{"compound": "Rb3K2UO6", "space_group": "C2/m", "method": "DFT (r2SCAN)", "electron density of states mass [m_e]": 15, "effective density of conduction states at 300 K [per cm³]": 1.4e+21, "hole mass [m_e]": 9.4, "hole density of states mass [m_e]": 11, "effective density of valence states at 300 K [per cm³]": 9e+20}
{"compound": "AgCrZrS4", "space_group": "Imma, no. 74", "method": "r²SCAN + spin-orbit coupling", "orbital moments (spins along a, Cr) [μB]": -0.018, "orbital moments (spins along c, Cr) [μB]": -0.019}
{"compound": "macedonite (lead titanate)", "system": "Pb-on-Ti antisite defect (PbTi)", "method": "hybrid DFT (HSE06)", "transition level above valence band (0/-2) [eV]": 1.66, "transition level below conduction band (0/-2) [eV]": 1.46}
{"compound": "CuMg2InS4", "space_group": "I-42m, no. 121", "system": "neutral Mg vacancy (VMg), under magnesium-rich conditions", "method": "DFT (r2SCAN)", "unrelaxed formation energy [eV]": 5.01}
{"compound": "InAl2Sb3", "space_group": "Cc", "system": "Sb vacancy, site 4a at 0.13 0.09 0.39", "method": "DD-RSH-CAM", "remark": "further charges may be stable", "transition level above valence band (+1/-1) [eV]": 0.52, "transition level below conduction band (+1/-1) [eV]": 1.14, "transition level above valence band (-1/-3) [eV]": 1.29, "transition level below conduction band (-1/-3) [eV]": 0.38}
{"compound": "RhPtGa4", "space_group": "I4_1/amd, no. 141", "method": "DFT (r2SCAN)", "lowest plasmon [eV]": 14.97, "width of hyperbolic range [eV]": 0.00}
{"compound": "GaP (110) (F-43m)/PbS (100) (Fm-3m) heterojunction", "method": "r²SCAN+rVV10 with HSE06 band edges", "remark": "this method missed its lab check", "conduction offset (film less substrate) [eV]": 1.50}
{"compound": "SnS2 on Bi2Te2Se", "method": "r²SCAN+rVV10 with HSE06 band edges", "remark": "this method failed a lab check: barrier for holes", "hole barrier from the lower sheet into the upper [eV]": 1.690}
{"compound": "rhombohedral lanthanum aluminate", "system": "O vacancy (VO)", "method": "hybrid DFT (HSE06)", "remark": "shallow levels aren't counted", "highest stable charge [e]": 2, "lowest stable charge [e]": 0}
{"compound": "Mg2Rh5AlB2", "space_group": "P4/mbm", "method": "r²SCAN + spin-orbit coupling", "remark": "The undoped crystal's own electrons and holes change the coefficient by 10 μV/K or more up to 10²¹ per cm³ at 300 K, up to 10²¹ at 600 K and up to 10²¹ at 900 K, and the second set's often at heavier doping and lower temperature too. Those values hang on the overlap, and on giving electrons and holes the same relaxation time. r2SCAN can close a real gap", "undoped Seebeck coefficient (300 K) [μV/K]": 8}
{"compound": "IrZn15", "space_group": "P-6m2, no. 187", "method": "DFT (r2SCAN)", "field gradient Vzz (Ir) [×10²¹ V/m²]": -2.74, "field gradient's asymmetry (Ir)": 0.00, "quadrupole coupling size (Ir) [MHz]": 54.1, "highest NQR line (Ir) [MHz]": 27.0}
{"compound": "europium dicarbide", "space_group": "I4/mmm, no. 139", "measured": "EuC2 (phase not stated): Curie-Weiss temperature 14 K", "method": "r²SCAN+U", "Curie Weiss temperature [K]": 41}
{"compound": "Al2CS", "space_group": "P-4m2, no. 115", "method": "DFT (r2SCAN)", "remark": "signs depend on the cell's orientation", "Pockels coefficient (r51) [pm/V]": -0.36, "Pockels coefficient (r13) [pm/V]": -0.36}
{"compound": "SrLa4ON4", "space_group": "I4/m", "method": "HSE06 + spin-orbit coupling", "undoped carriers of each sign (600 K) [per cm³]": 4.8e+14}
{"compound": "hafnium diphosphide", "space_group": "Pnma, no. 62", "system": "positive charge carriers (holes)", "method": "r²SCAN + spin-orbit coupling", "remark": "The undoped crystal's own electrons and holes change the coefficient by 10 μV/K or more up to 10²¹ per cm³ at 300 K, up to 10²¹ at 600 K and up to 10²¹ at 900 K, and the second set's often at heavier doping and lower temperature too. Those values, of which some even have their sign reversed, hang on the overlap, and on giving electrons and holes the same relaxation time. r2SCAN can close a real gap. HSE06 gives these bands no gap", "highest power factor over relaxation time (900 K) [×10¹⁰ W/(m K² s)]": 0.46}
{"compound": "Ca2Ir2Sn", "space_group": "Immm, no. 71", "method": "DFT (r2SCAN)", "quadrupole coupling size (Ir) [MHz]": 408, "highest NQR line (Ir) [MHz]": 204}